DFT results

Calculations on Al3Hf (I4/mmm) (Al-rich by 0.2 at.%, D0_22 phase) with r2SCAN + transition-state theory with r2SCAN vibrations (remark: this method missed its lab check on diffusion in compounds; a lower path may exist) yield an Ea(Hf, ⊥ c, 300 °C) for net transport, non-tracer of 3.36 eV, a lg(D⊥c/(cm²/s)) of Hf, net-transport non-tracer diffusivity, T = 100 °C of -48.1, a lg(D⊥c/(cm²/s)) of Hf, net-transport non-tracer diffusivity, T = 300 °C of -32.4, a lg(D⊥c/(cm²/s)) of Hf, net-transport non-tracer diffusivity, T = 400 °C of -28.0, a D0,⟂c(Hf), net-transport diffusion coefficient, not tracer of 0.001 cm²/s and an activation volume of the non-tracer, net-transport diffusivity of Hf within the ab plane of 0.81 atomic volumes.